DFT results

[optB88-vdW//rev-vdW-DF2] BH3 adsorbed on Ir(111) with an B precoverage of 21.3 nm⁻², cell cross-section 1.03 nm^2 (remark: the same calculation in rev-vdW-DF2 missed its lab check on clean surfaces; the surface itself rearranges; the search may have missed a lower arrangement of the layer): adsorption energy E_ads (negative = bound) = -2.06 eV, adsorption energy difference from the bare surface (positive if weaker) = 0.43 eV
[transition-state theory on optB88-vdW//r2SCAN+rVV10] bare Ru(0001), reaction Ru(EtCp)2 → C14H17Ru* + H* (by C-H scission; Ru(EtCp)2 = bis(ethylcyclopentadienyl)ruthenium) at a full inhibitor layer of pivalic acid (bound by tBuCOOH → C5H9O2* + ½ H2; 3.8 per nm²), less one molecule per cell,, 1.57 nm² cell, gas at 10 Pa (remark: not checked against measurements; a higher saddle may lie on the way; an unconfirmed saddle; the inhibitors move aside, over an unknown barrier; with estimated vibrations): Arrhenius parameter E_a for the rate constant from the adsorbed state at 250 °C = 0.80 eV, log10[k(250 °C)/s⁻¹] for the adsorbed precursor state reacting = 5.1, log10 of the reverse rate constant in s⁻¹ at 250 °C = 7.3, log10 of the reaction probability per surface collision at 250 °C = -6.4
[RPBE//r2SCAN+rVV10] a-SiO2 (4.1 OH/nm²), etch step (*O)2SiCl2 + HCl(g) → (*O)SiCl3 + *OH (HCl breaking the Si-O back bond; once the site has reacted with 1 HCl), site: Si, initial bonds: O 1.60 Å, O 1.61 Å, Cl 2.03 Å, Cl 2.04 Å, bond broken: 1.61 Å, cell area: 1.45 nm² (remark: not checked against measurements; one patch of a glass that a learned potential made; one site of one small amorphous model; the surface is metastable, as it has a lower form): E_ads of the reactant (negative if bound) = -0.01 eV, reaction energy from separated reactants to product = -0.06 eV
[RPBE] diffusion of the Si self-interstitial along the (114)[1-10] symmetric tilt grain boundary in C11b WSi2 (remark: not checked against measurements; may depend on the cell's width): diffusion barrier along [22-1] = 1.18 eV, minimum migration barrier over directions, relative to the bulk value = -0.17 eV, migration barrier in the easiest direction minus the bulk's, plus the segregation energy = -4.06 eV
[RPBE on r2SCAN+rVV10 geometries] single Ga atom on free-standing graphene with a C monovacancy whose 3 edge atoms are substituted by N (remark: not checked against measurements; leaving the opening costs more): through-sheet diffusion barrier from where the atom lands = 3.59 eV
[PBEsol ΔSCF on r2SCAN+rVV10 geometries] clean RuAl(110) surface, Mg atom (bonded to 4 C, and to 2 Ru of the surface) of intact adsorbed MgCp2, coverage 1.00 × 10¹⁴ cm⁻² (remark: not checked against measurements; partly dissociated, with a bond stretched by over 18%; at best metastable, as a reacted form is lower): core-level Mg 2p3/2 binding-energy shift (relative to Mg bonded to 10 C in gaseous MgCp2, after adding the adsorbate-free surface's work function) = -1.64 eV
[r2SCAN+SOC] orthorhombic molybdenum borocarbide (Cmcm, orthorhombic), r2SCAN cell and atomic positions, with b > a > c (remark: the lattice has imaginary phonons at 295 K in one or more functionals): ballistic conductance per unit area across the (001) plane = 0.765 ×10¹⁵ S/m², ballistic conductance per unit area across the (100) plane = 0.783 ×10¹⁵ S/m², ballistic conductance per unit area across the (010) plane = 0.399 ×10¹⁵ S/m², ballistic conductance per unit area across the (110) plane = 0.776 ×10¹⁵ S/m², ballistic conductance per unit area across the (101) plane = 0.757 ×10¹⁵ S/m², ballistic conductance per unit area across the (011) plane = 0.757 ×10¹⁵ S/m²
[r2SCAN meta-GGA] rock salt GaN with Mg on 12.5% of the cation sites and compensating vacancies on 4.17% of the N sites, stress-free, one quasi-random Ga42Mg6N46 cell (remark: not checked against measurements): lattice constant a = 4.249 angstrom
[r2SCAN meta-GGA] alpha-alumina, H interstitial defect neighboring a H interstitial defect, charge +2, C1 symmetry, local vibrational mode: the highest of 6, mainly a stretch of O-H (remark: rough, as the stretch pulls hard on its neighbours): deuterium isotope shift of the vibrational frequency in the harmonic approximation (both defect H atoms replaced by D) = -884.4 cm^-1, ν(H)/ν(D) (harmonic, H → D at both defect H atoms) = 1.373, change in harmonic vibrational frequency on ¹⁸O labelling of one ¹⁶O lying 0.99 Å from the H of the defect = -10.4 cm^-1
[HSE06 on r2SCAN geometries] amorphous InGaO_x (In/Ga = 2/1), O atom (bonded to 2 In and 1 Ga at 1.81 to 2.15 Å), defect-free quenched configuration #1 (remark: such values missed their lab check; a learned potential made the glass): NQCC C_Q for ¹⁷O = 6.43 MHz
[ωB97M-V/SMD//B3LYP-D4] intermediate in the aqueous cleavage of the Ge-Ge bond of Ge(GeH3)(OH)2-GeH3 (a cluster model of germanium) by HF2⁻ with NH4⁺, 3 further explicit waters, etchant at 1 mol/L, its parts already together, direct path with no adduct; at this point: with the bond broken and a new group on the center: IAO net charge q(Ge) of the central atom = 1.39 e, IAO partial charge of the leaving germanium atom = -0.34 e, Ge–F Wiberg index for the newly created bond = 0.61
[r2SCAN meta-GGA] low-density non-crystalline InGaZnO4 (mass density 5.24 g/cm³), 9 O atoms (those within 4 Å of the defect) at interstitial H (charge -1; as H on metal; nearest metals Zn at 1.6 Å, In at 2.0 Å, Ga at 2.9 Å, Ga at 3.1 Å and In at 3.3 Å) (remark: not checked against measurements; a learned potential made the glass; usually not the lowest form at this charge; without the cell's charged background, about 0.2 eV higher per unit of positive charge): mean initial-state chemical shift in O 1s binding energy with respect to the same sites in the defect-free host = -0.27 eV
[optB88-vdW//rev-vdW-DF2] the reaction cyclo[C(CHCH3)CHCHCHCHCH]* → cyclo[C(CHCH2)CHCHCHCHCH]* + H* on Mo(111) (remark: the same calculation in rev-vdW-DF2 missed its lab check): reaction barrier measured from the adsorbed reactant = 0.47 eV
[r2SCAN meta-GGA] amorphous In-Ga-Zn oxide (In:Ga:Zn = 1:1:2), Zn atom (bonded to 4 O; 3.55 Å from the defect) at an O vacancy holding one H (charge -1; as H on metal; the missing O was bonded to 2 In and 2 Zn; nearest metals In at 1.7 Å, Zn at 1.9 Å, Zn at 2.0 Å, Zn at 2.6 Å and Zn at 3.3 Å) (remark: such values missed their lab check; a learned potential made the glass; it may ionize in a larger cell; metals trap two of the electrons, and in HSE06 such forms are almost never as stable as charge +1; includes a lasting rearrangement of the glass): zinc-67 quadrupolar coupling C_Q = 12.5 MHz, electric-field-gradient (EFG) asymmetry η = 0.46
[r2SCAN meta-GGA] tetragonal (P42/nmc) ZrO2 with Al on 6.25% of the cation sites and compensating vacancies on 1.56% of the O sites, clamped to the polar phase's (111) plane at 0% biaxial strain, in its own lowest orientation, one quasi-random Zr30Al2O63 cell (remark: not checked against measurements): calculated energy gap (counting any defect levels) = 4.3 eV
[scalar-relativistic ωB97M-V] an isolated pair of neutral F and Ba atoms, lowest electronic state found, head-on collision, by centre-of-mass energy (remark: not checked against measurements): closest-approach distance at 1000 eV = 0.4931 angstrom, closest-approach distance at 3000 eV = 0.3264 angstrom
[r2SCAN+rVV10] otherwise clean Si(001)-2×1, with one P atom as the first atom's partner in its dimer, reaction Cl* + H* → HCl(g) (recombinative desorption) at neighbouring atoms of two dimers in one row (Si-Cl and Si-H), 2.36 nm² cell: zero-point energy correction to the reaction energy to the separated products = -0.08 eV
[harmonic transition-state theory on RPBE//rev-vdW-DF2] BH2OC(CH3)(CHC(CH3)(O))* → acac* + BH2* on Rh(211), acac: acetylacetonate: 200 °C forward rate constant, log10(k/s⁻¹) = 6.4, 300 °C forward rate constant, log10(k/s⁻¹) = 7.6, 400 °C forward rate constant, log10(k/s⁻¹) = 8.5, log10 of the reverse rate constant in s⁻¹ at 300 °C, per site at unit coverages = 2.5, log10 of the reactive sticking probability at 300 °C = -6.2
[rev-vdW-DF2] surface step MoCl5* + SiCl3* → MoCl4* + SiCl4* on the silicon-terminated (110) face of Mo3Si (remark: this method puts whole depositions too far uphill): surface reaction energy ΔE, each adsorbate in its own cell = 0.78 eV
[r2SCAN+rVV10] bare W(110), surface W atom (bonded to 10 W, and to N of the adsorbate; 0.2 Å above the adsorbate-free surface's top heavy atom; one of 3 alike) beside intact adsorbed HfCp(NMe2)3, coverage 0.88 per nm²: shortest W-W bond distance = 2.71 angstrom, longest W-W bond distance = 3.24 angstrom, W(surface)-N(adsorbate) bond distance = 2.28 angstrom
[r2SCAN+rVV10//rev-vdW-DF2] loss of one H atom from adsorbed CH3CHNCH3 to the Al/Ni-terminated NiAl(110) surface, leaving CH3CNCH3* and H* (remark: not checked against measurements): surface reaction energy ΔE, each adsorbate in its own cell = -0.39 eV
[r2SCAN+rVV10] chlorinated rutile TiO2(110), with 2.6 terminal Cl and 2.6 bridging Cl per nm², surface Ti atom (bonded to 5 O; 2.7 Å below the surface's top heavy atom; one of 3 alike): shortest Ti–O bond length = 1.77 angstrom, largest bonded Ti–O distance = 1.95 angstrom
[HSE06 ΔSCF] epitaxial Al0.25Ga0.75N on GaN(0001) with no misfit strain relaxation, mean line of the regular Ga atoms inside the Al0.25Ga0.75N in a stack (remark: one small model of the interface; the alloy is an ordered stand-in; includes this model's interface dipole): E_B(Ga 2p, solid, from GaN VBM) − E_B(Ga 2p, GaCl3 gas, from E_vac) = -11.04 eV
[ωB97M-V//r2SCAN+rVV10] fluorinated rutile SnO2(110) (9.3 F/nm²), reaction Sn* + 4 F* + Hacac(g) → Sn vacancy + SnF3(acac)(g) + HF(g) at a top Sn atom (originally bonded to 5 O and 1 F), 1.29 nm^2 surface supercell (remark: r2SCAN+rVV10 missed its lab check on which materials etch; sensitive to the slab's thickness): overall reaction energy, normalized per atom removed = 5.47 eV
[r2SCAN meta-GGA] amorphous 4:2:3 indium-gallium-zinc oxide, In atom (neighbours O at 2.05, 2.12, 2.12, 2.15, 2.19 and 2.61 Å; nearest metal Zn at 3.12 Å; 4.78 Å from the defect) at an O vacancy (charge +1; the missing O was bonded to 2 In and 1 Zn; nearest metals In at 2.0 Å, Zn at 2.1 Å, In at 2.2 Å, Ga at 3.5 Å and In at 3.5 Å) (remark: not checked against measurements; a learned potential made the glass; it may ionize in a larger cell; this method's Ga and In couplings were 30 to 70% too small in two measured radicals; the isotropic part lacks core polarization; this form is never the stable one in HSE06): ¹¹⁵In isotropic hyperfine coupling constant = 86.7 MHz, weakest principal hyperfine coupling to the indium-115 nucleus = 85.2 MHz, principal hyperfine parameter A_ii of ¹¹⁵In (second largest in magnitude) = 85.4 MHz, ¹¹⁵In hyperfine coupling tensor principal component (largest in magnitude) = 89.4 MHz
[HSE06 on r2SCAN+rVV10 geometries] rock salt AlN with Lu on 41.7% of the cation sites, stress-free, one quasi-random Al28Lu20N48 cell (remark: this method missed its lab check): calculated energy gap (counting any defect levels) = 2.4 eV
[HSE06 hybrid DFT] tetragonal strontium titanate (I4/mcm, tetragonal), Al substitutional on Ti, charge 0, spin 1/2, about C1 symmetry, nucleus: Al with 6 O at 1.88 to 1.95 Å, part of the defect, 1.92 Å from the atom with the most spin (remark: this charge is never the stable one; some of the distortion may be the host's own; the isotropic part lacks core polarization): isotropic component of the aluminum-27 hyperfine interaction = -19.1 MHz, ²⁷Al anisotropic hyperfine constant b (A∥ = a + 2b) = 0.85 MHz
[ωB97M-V//ωB97X-D3(BJ)] gas-phase dissociation Te(NH2)(NEtMe)⁺ → Te(NEtMe)⁺ + NH2 (remark: not checked against measurements; a ground state's spin is unsure; spin-contaminated; the ion is at best metastable): fragmentation energy at 0 K = 2.48 eV
[DFT-LDA] Ge-substituted anatase TiO2 (3 Ge on Ti sites per 8 formula units), stress-free P2 structure, one SQS configuration, indexed on the ideal anatase cell with a ≤ b, 0 K single-domain value at constant strain (remark: the same calculation in r2SCAN+rVV10 missed its lab check): large-signal permittivity along b over ±1 MV/cm = 25.4, induced polarization ΔP along b at E = 1 MV/cm = 2.16 μC/cm², charged energy density for a b-axis field of 1 MV/cm = 1.08 J/cm³
[transition-state theory on ωB97M-V//r2SCAN+rVV10] amorphous Si3N4 with 4.3 NH2 and 4.3 NH per nm², MoO2Cl2 adsorbed on a full inhibitor layer of CF3C2H4SH (bound by CF3C2H4SH + NH2* → C3H4SF3* + NH3; 3.4 per nm²), 1.16 nm² cell, gas at 10 Pa (remark: not checked against measurements; one patch of a glass that a learned potential made; the slab has a lower form; with estimated vibrations): log10(equilibrium coverage) of the molecularly adsorbed species at 400 °C, as a fraction of sites and with reactions neglected = -9.1
[transition-state theory on RPBE//r2SCAN+rVV10] clean Si(001)-2×1, with its top layer of Ge, reaction Sn (second layer) + Ge (top layer) → Sn (top layer) + Ge (second layer) (direct exchange between the top two layers; the two bonded atoms swap places directly, with no adatom or vacancy to help), 2.36 nm² cell (remark: not checked against measurements; a bare dimer is flat rather than buckled in some state): log10 k (k in s⁻¹) at 400 °C = 6.2, log10 k (k in s⁻¹) at 600 °C = 7.8, log10 k (k in s⁻¹) at 800 °C = 8.8, log10 k (k in s⁻¹) at 1000 °C = 9.6
[ωB97M-V/C-PCM//B3LYP-D4] Si–N bond cleavage in Si(OH)3-NHSiH3 (a silicon nitride cluster model) by HF2⁻ with NH4⁺ in aqueous solution, 3 extra explicit H2O, [preassociated etchant] = 1 M, associative mechanism (remark: this method missed its lab check): free energy of the pre-reaction complex with respect to the isolated reactants at 25 °C = 7.8 kJ/mol, Gibbs free energy of the first transition state (Si-F bond formation) relative to the separated reactants at 25 °C = 46.5 kJ/mol, G(first intermediate, adduct) − G(separated reactants) at 25 °C = 26.9 kJ/mol, ΔG of TS2 vs. separated reactants (H transfer, 25 °C) = 52.3 kJ/mol, G(INT2, adduct) − G(separated reactants) at 25 °C = 3.2 kJ/mol, G(product complex) − G(separated reactants) at 25 °C = -23.7 kJ/mol